orthorhombic CaMg3O4 in Pmmm, no. 47 by r2SCAN -> a 3.067 Å, cell length b 4.426 Å, lattice parameter c 6.198 Å
monoclinic In8Te2Se3S3 in Cm, no. 8, two-dimensional crystal, layer count 1 by HSE06+D3(BJ) (remark: doubtful) -> ionization potential (IP) 5.95 eV
YB in Cmcm, (100) surface, 5.3 Å film by HSE06 -> N(E) within ~0.2 eV of EF 0.409 states/eV per atom
tetragonal Ba5Ca in P4/mmm, no. 123, neutral Ca(i) defect, simulation box of 24 atoms by HISS -> N(E) within ~0.4 eV of EF 1.213 states/eV per atom
monoclinic Co4NiCu2 in C2/m, no. 12 by r2SCAN -> magnetic moment 1.16 μB/atom
tetragonal LaCuNiGe2(100) surface in P4/nmm, no. 129, 6.3 Å thick film by HSE06 (remark: doubtful: it includes the strain energy of another functional's geometry) -> surface energy σ 1.39 J/m^2
PdN2O6 in P21/c, sheet, 2 layers by v2-sregTM -> reciprocal of the direction-averaged inverse hole effective mass 3.114 m_e
La4HF3Cl8 in Imm2 by rVV10 -> B0 33 GPa
tetragonal Pb3Sn2S3Se2(110) surface in I4mm, no. 107, 11.8 Å thick film by PET-MAD-S 1.6 (machine-learned potential) -> surface energy σ 0.10 J/m^2
monoclinic Sb2SSeTe in Cm, no. 8, two-dimensional crystal, layer count 1 by rVV10 (remark: doubtful) -> electron affinity 5.15 eV
triclinic Li4H16As3PC4O12 in P1, no. 1 by rVV10 (remark: doubtful: the cell isn't fully relaxed) -> average volume per atom 10.4 Å³/atom
trigonal Pt3CuAl6 in P3m1, no. 156 by PBEsol -> E_form -0.80 eV per atom
Mg2Zn3STe4 in R3m, (11-20) surface, 8.6 Å film by HSE06 -> theoretical Eg^dir 2.875 eV
trigonal Nb2Sn2S7Se in P3m1, no. 156 by rVV10 -> N(E) within ~0.4 eV of EF 0.375 states/eV per atom
rhombohedral Hf2GaC in R3m, no. 160, neutral Ga(C) defect, relative to the pure elements, supercell of 28 atoms by LDA (remark: doubtful: it includes the strain energy of another functional's geometry) -> energy of formation 3.91 eV
La3Pt2Cu4, (001) slab, ~8 Å thick ({10-11} of the parent hexagonal lattice), outermost Cu replaced by Ag by r2SCAN -> vacuum work function 3.45 eV
trigonal NbMoN in P3m1, no. 156 by PBEsol -> Debye temperature ΘD from the average sound velocity 475.9 K
MgHf4N5 in I4/m, (001) surface, 8.9 Å film by r2SCAN -> surface energy σ 1.60 J/m^2
monoclinic Cu2In2Se3S in C2, no. 5 by r2SCAN -> Debye temperature ΘD from the average sound velocity 245.3 K
monoclinic V3WCr(001) surface in C2/m, no. 12, 17.5 Å thick film by N12 -> N(E) within ~0.2 eV of EF 1.070 states/eV per atom
hexagonal PbCdSe2(10-10) surface in P63mc, no. 186, 3.7 Å thick film by r2SCAN -> electron affinity 3.73 eV
monoclinic La2PtGa in P21/m, no. 11 by r²SCAN+SOC -> theoretical band gap 0.00 eV
Y3As2Bi in P-3m1, neutral Bi vacancy, 24-atom cell by r2SCAN -> N(E) within ~0.4 eV of EF 0.286 states/eV per atom
tetragonal YGa2Sb in P4/mmm, no. 123, Ge(Sb) defect, 1 in every 8 substituted by r²SCAN+SOC (remark: doubtful: it includes the strain energy of another functional's geometry) -> ΔE_sub 0.19 eV